Calculated properties

crystal	system	method	remark	activation barrier [eV]	reverse barrier (from the adsorbed products) [eV]	overall barrier (largest rise from any state to a later one, desorption included) [eV]
H-covered Ge(110) surface, apart from the reacting sites	reaction I* + H* → HI(g) (recombinative desorption) at two bonded surface atoms (Ge-I and Sn-H), surface supercell of 1.36 nm²	HSE06-D3(BJ)//r2SCAN+rVV10 with a ωB97M-V cluster correction	r2SCAN+rVV10 missed its lab check on barriers	1.85	0.22	2.12